At the PBEsol level, PdPtGe2 (Pmn21) shows an average distance between Pd and its 10 nearest neighbours of 2.729 Å.
According to LDA, ordered PdGe0.5Si0.5 (Cm) has an average distance between Pd and its 10 nearest neighbours of 2.665 Å.
At the LDA level, Pt7PdGe4Si4 (Cm) shows an average distance between Pd and its 10 nearest neighbours of 2.668 Å and an average distance between Pt and its 10 nearest neighbours of 2.685 Å.
According to PBEsol, Pd3PtGe2Si2 (Pm) has an average distance between Pd and its 10 nearest neighbours of 2.690 Å.